First-principles data

Crystal, Case, Functional, Remark, Result
"freestanding (101)-oriented ZrO2 thin film 8 cation layers thick, cut from the ferroelectric orthorhombic Pca2_1 phase", "polar axis c, with 1 × (O replaced by 2 Cl) on each face per 37 Å² cell, faces named by its polarization as cut", r2SCAN+rVV10, "not checked against measurements; the film left that phase as it relaxed, and what it became depends on the search", change from the bulk in the spacing between cation layers 1 and 2 (counted from the polarization's positive face) -15.9 %; change from the bulk in the spacing between cation layers 2 and 3 (counted from the polarization's positive face) 13.7 %; change from the bulk in the spacing between cation layers 3 and 4 (counted from the polarization's positive face) -12.4 %; change from the bulk in the spacing between cation layers 4 and 5 (counted from the polarization's positive face) 12.2 %; change from the bulk in the spacing between cation layers 5 and 6 (counted from the polarization's positive face) -12.4 %; change from the bulk in the spacing between cation layers 6 and 7 (counted from the polarization's positive face) 13.7 %
"freestanding (111)-oriented HfO2 thin film 5 cation layers thick, cut from the ferroelectric orthorhombic Pca2_1 phase", "polar axis c, bare", r2SCAN+rVV10, this method missed its lab check, change from the bulk in the spacing between cation layers 1 and 2 (counted from the polarization's positive face) 0.2 %; change from the bulk in the spacing between cation layers 2 and 3 (counted from the polarization's positive face) 0.6 %; change from the bulk in the spacing between cation layers 3 and 4 (counted from the polarization's positive face) 0.6 %; change from the bulk in the spacing between cation layers 4 and 5 (counted from the polarization's positive face) 0.1 %
a free-standing (100) film of 6 cation layers cut from antipolar orthorhombic (Pbca) Hf0.5Zr0.5O2, "indexed on a 10.0 × 5.2 × 5.1 Å cell, Hf and Zr in alternate planes, at +3% biaxial strain, bare", r2SCAN+rVV10, this method missed its lab check, "change from the bulk in the spacing between cation layers 1 and 2 (counted from the surface, mean of both faces) -2.3 %; change from the bulk in the spacing between cation layers 2 and 3 (counted from the surface, mean of both faces) 0.1 %; change from the bulk in the spacing between cation layers 3 and 4 (counted from the surface, mean of both faces) -0.3 %"